β-nickel diarsenate (space group C2/m, no. 12) by r2SCAN+U → elastic tensor component C44 84.8 GPa, elastic tensor component C55 60.5 GPa, elastic tensor component C66 48.5 GPa, elastic tensor component C15 16.0 GPa, elastic tensor component C25 16.0 GPa, elastic tensor component C35 4.3 GPa
monoclinic VKCs2I6 (space group C2/m, no. 12) by HSE06 → calculated VBM–CBM gap 1.95 eV
monoclinic Ag2CePbCl8 (space group P2/m, no. 10) by r2SCAN+rVV10 → formation energy per atom -1.50 eV atom⁻¹
orthorhombic GaZn14Mg (space group Amm2, no. 38) by r2SCAN → formation energy per atom 0.02 eV atom⁻¹
tetragonal Ni2La3B2N3 (space group I4/mmm, no. 139) by r2SCAN → elastic tensor component C11 240 GPa, elastic tensor component C12 97.3 GPa, elastic tensor component C13 112 GPa, elastic tensor component C33 254 GPa, elastic tensor component C44 70.8 GPa, elastic tensor component C66 78.9 GPa
monoclinic GdVO8Se2 (space group P2_1/m, no. 11) by r2SCAN → magnetization 0.51 T
rhombohedral In2ScFeO6 (space group R3, no. 146) by r2SCAN+U → principal EFG component Vzz at the Fe site 1.67 ×10²¹ V/m², EFG asymmetry parameter η at the Fe site 0.00, principal EFG component Vzz at the Sc site 1.48 ×10²¹ V/m², EFG asymmetry parameter η at the Sc site 0.00, Sc quadrupolar coupling constant CQ (absolute value) 7.87 MHz, highest Sc NQR frequency 1.69 MHz
monoclinic Sn6Au2Ag (space group C2/m, no. 12) by r2SCAN → Ag 4d orbital occupancy per atom 9.9, band center ε_4d − EF of occupied Ag states -4.64 eV, Au 5d orbital occupancy per atom 9.6, band center ε_5d − EF of occupied Au states -5.27 eV, Sn 5s orbital occupancy per atom 1.6, band center ε_5s − EF of occupied Sn states -7.21 eV
Ba3CeRe2N8 (space group P-3m1) by r2SCAN → Re 5d orbital occupancy per atom 4.4, VBM-referenced center of mass of the occupied Re 5d partial DOS -4.08 eV, N 2p orbital occupancy per atom 4.1, VBM-referenced center of mass of the occupied N 2p partial DOS -2.12 eV
monoclinic C4H12AgCsN2O8S4 (space group C2/c, no. 15) by r2SCAN → r²SCAN energy gap without spin-orbit interaction 4.77 eV
monoclinic PdCd2Rb2Br8 (space group C2/m, no. 12) by r2SCAN+rVV10 → principal EFG component Vzz at the Rb site -2.22 ×10²¹ V/m², EFG asymmetry parameter η at the Rb site 0.07, Rb quadrupolar coupling constant CQ (absolute value) 7.18 MHz, highest Rb NQR frequency 3.59 MHz, principal EFG component Vzz at the Cd site -15.6 ×10²¹ V/m², EFG asymmetry parameter η at the Cd site 0.82
C16H21NO2 (space group P21) by r2SCAN+rVV10 → mean atoms-in-molecules (AIM) basin volume for C 8.9 Å³, mean atoms-in-molecules (AIM) basin volume for H 6.7 Å³, mean atoms-in-molecules (AIM) basin volume for O 15.9 Å³, mean atoms-in-molecules (AIM) basin volume for N 11.0 Å³
BaAuSn (space group Imm2) by r2SCAN → Sn 5p orbital occupancy per atom 3.5, band center ε_5p − EF of occupied Sn states -2.56 eV
trigonal NpInHgI6 (space group P312, no. 149) by r2SCAN+U → unsigned on-site spin magnetic moment (Np, w/ SOC) 3.73 μB, net spin magnetisation including spin-orbit coupling 3.89 μB per formula unit
hexagonal IrCoTa (space group P6_3/mmc, no. 194) by r2SCAN → ⟨q_Bader⟩(Ta) 1.51 e, ⟨q_Bader⟩(Co) -0.35 e, ⟨q_Bader⟩(Ir) -1.16 e
RbLi2Br3 (space group Immm) by r2SCAN+rVV10 → Rb 4p orbital occupancy per atom 6.0, VBM-referenced center of mass of the occupied Rb 4p partial DOS -9.26 eV, Br 4p orbital occupancy per atom 5.8, VBM-referenced center of mass of the occupied Br 4p partial DOS -1.28 eV